{"compound": "CaGeN2", "space_group": "I-42d", "system": "(110) face", "method": "HSE06, as a correction to r2SCAN", "ionisation potential at the HSE06 level [eV]": 4.95, "depth of the HSE06 conduction band minimum below the vacuum level [eV]": 0.95}